First-principles data

With r²SCAN, we obtain for ZrAu2Zn8 (Immm) a N(EF) of 0.26 per eV per atom.
Calculations on Ca2CuSi2 (C2/m, monoclinic) with r²SCAN yield a N(EF) of 0.31 per eV per atom.
With r²SCAN, we obtain for RhCuGa4 (I41/amd) a N(EF) of 0.39 per eV per atom.
Calculations on Ni2PdGa (P4/mmm, tetragonal) with r²SCAN yield a N(EF) of 0.57 per eV per atom.
Calculations on Nb5GaAs2 (I4/mcm, tetragonal) with r²SCAN yield a N(EF) of 0.45 per eV per atom.
With r²SCAN, we obtain for ScTiIrGa (P4mm, tetragonal) a N(EF) of 0.73 per eV per atom.
With r²SCAN, we obtain for SrMg6Ag6 (Immm, orthorhombic) a N(EF) of 0.42 per eV per atom.
Calculations on YScMgAg (F-43m, cubic) with r²SCAN yield a N(EF) of 0.90 per eV per atom.
With r²SCAN, we obtain for La3Pd4Al4 (I-43m, cubic) a N(EF) of 1.08 per eV per atom.
Calculations on Nb5W2 (I4/mmm, tetragonal) with r²SCAN yield a N(EF) of 0.97 per eV per atom.
With r²SCAN, we obtain for BaRh2SnP (I4mm, tetragonal) a N(EF) of 0.40 per eV per atom.
With r²SCAN, we obtain for Y2Au7Al12 (P-3, trigonal) a N(EF) of 0.30 per eV per atom.